{"compound": "Sb4As2SeS2", "space_group": "C2/m", "method": "DFT (r2SCAN)", "remark": "doubtful: it relaxed to a cell whose proportions differ from the given one's by over 8%", "density of states within about 0.4 eV of the Fermi energy [states/eV per atom]": 0.144}
{"compound": "tetragonal Hf₂In₄Ga", "space_group": "P4/mbm, no. 127", "system": "neutral In_{Hf}, supercell of 28 atoms", "method": "DFT-LDA", "density of states within about 0.4 eV of the Fermi energy [states/eV per atom]": 0.495}
{"compound": "Mn4OsGe", "space_group": "Cmmm", "method": "DFT (PBEsol)", "remark": "doubtful: it relaxed to a cell whose proportions differ from the given one's by over 8%", "density of states within about 0.4 eV of the Fermi energy [states/eV per atom]": 1.150, "spin polarization P close to the Fermi level [%]": -1.66, "maximum spin magnetic moment on a single atom [μ_B]": 1.874}
{"compound": "orthorhombic SnGe₄", "space_group": "Imma, no. 74", "system": "Ga_{Sn}, site fraction 1/6", "method": "r2SCAN+SOC", "density of states within about 0.4 eV of the Fermi energy [states/eV per atom]": 0.117}
{"compound": "orthorhombic Ag₆NiRh₂Au₃", "space_group": "Cmmm, no. 65", "method": "PBEsol+SOC", "density of states within about 0.4 eV of the Fermi energy [states/eV per atom]": 0.889, "maximum spin magnetic moment on a single atom [μ_B]": 0.460, "magnitude of the largest atomic orbital magnetic moment [μ_B]": 0.098}
{"compound": "tetragonal HfZr₄Zn₃", "space_group": "P4/mmm, no. 123", "system": "Ti_{Zr} (next to 4 Hf, 4 Zn and 4 Zr), site fraction 1/16", "method": "DFT (r2SCAN)", "density of states within about 0.4 eV of the Fermi energy [states/eV per atom]": 0.761}
{"compound": "tetragonal Y₂CoNi₃Si₃Ge", "space_group": "P4̄m2, no. 115", "method": "DFT (r2SCAN)", "density of states within about 0.4 eV of the Fermi energy [states/eV per atom]": 0.422, "spin polarization P close to the Fermi level [%]": 3.97, "maximum spin magnetic moment on a single atom [μ_B]": 1.002, "mixing energy relative to Y₂CoNi₃Ge₄ and Y₂CoNi₃Si₄ in the P4̄m2 structure [meV per atom]": 8.250}
{"compound": "rhombohedral TiMoC", "space_group": "R3m, no. 160", "system": "neutral V_{Ti} (site 1 of 2), supercell of 24 atoms", "method": "DFT-LDA", "density of states within about 0.4 eV of the Fermi energy [states/eV per atom]": 0.731}
{"compound": "ZrCu4Al8", "space_group": "Immm", "method": "DFT (r2SCAN)", "density of states within about 0.4 eV of the Fermi energy [states/eV per atom]": 0.307}
{"compound": "trigonal HfTi₂Mn₈Zn", "space_group": "P3m1, no. 156", "system": "W_{Mn} (next to 3 Hf, 6 Mn and 3 Ti), x_W = 4.17%", "method": "DFT (r2SCAN)", "density of states within about 0.4 eV of the Fermi energy [states/eV per atom]": 1.035}
{"compound": "AuCu6Sn5", "space_group": "P-6m2", "method": "DFT-LDA", "density of states within about 0.4 eV of the Fermi energy [states/eV per atom]": 0.370}
{"compound": "trigonal Ba₆PtNi", "space_group": "P3̄1c, no. 163", "method": "hybrid DFT (HSE06)", "density of states within about 0.4 eV of the Fermi energy [states/eV per atom]": 0.697}
{"compound": "MnCu4In", "space_group": "P63mc", "system": "neutral Cu-on-Mn antisite, 36-atom cell", "method": "DFT (r2SCAN)", "density of states within about 0.4 eV of the Fermi energy [states/eV per atom]": 0.320, "spin polarization P close to the Fermi level [%]": 4.00, "net spin magnetic moment per cell [μ_B]": 20.73, "maximum spin magnetic moment on a single atom [μ_B]": 4.272}
{"compound": "BiSb2GaTe6", "space_group": "Cm", "method": "hybrid DFT (HSE06)", "remark": "doubtful: the average over energy may be far from the value at the Fermi level itself, and can even change the other way", "density of states within about 0.4 eV of the Fermi energy [states/eV per atom]": 0.166}
{"compound": "tetragonal TiIrRhGa", "space_group": "I4̄m2, no. 119", "system": "neutral V_{Ga}, supercell of 32 atoms", "method": "DFT (r2SCAN)", "density of states within about 0.4 eV of the Fermi energy [states/eV per atom]": 0.333}
{"compound": "cubic Sc₃Sn", "space_group": "Pm3̄m, no. 221", "method": "BLYP", "density of states within about 0.4 eV of the Fermi energy [states/eV per atom]": 1.633}